Calculated properties

crystal & space group & functional & result \\
\hline
FeAsP & Pmn2$_1$ & r²SCAN & field gradient Vzz (Fe) 10.2 ×10²¹ V/m²; field gradient's asymmetry (Fe) 0.96; field gradient Vzz (As) -18.3 ×10²¹ V/m²; field gradient's asymmetry (As) 0.83; quadrupole coupling size (As) 137 MHz; highest NQR line (As) 76.0 MHz \\
Li$_2$SrCeCl$_8$ & P2/m & r2SCAN+rVV10 & calculated band gap 1.30 eV \\
C$_{29}$H$_{28}$O$_4$ & I-4 & r2SCAN+rVV10 & distance to the next valence band 0.02 eV \\
ScSe & P-6m2 & r²SCAN & mean Bader charge (Sc) 1.48 e; mean Bader charge (Se) -1.48 e \\
NaZnVF$_6$ & P-31c & r2SCAN+U shifted to the HSE06 gap & refractive index at 589 nm (across c) 1.49; refractive index at 589 nm (along c) 1.44 \\
AgFeCr$_2$O$_8$ & P-3m1 & r2SCAN+U & site moments (Fe) 4.00 μB; site moments (Cr) 0.06 μB \\
Hf$_3$Ni$_2$Cu & Cmmm & r²SCAN & permittivity at 633 nm (ε1) -1.6; permittivity at 633 nm (ε2) 11 \\
Eu$_3$Gd(PO$_4$)$_4$ & Cm & r²SCAN & volume 12.6 Å³ per atom \\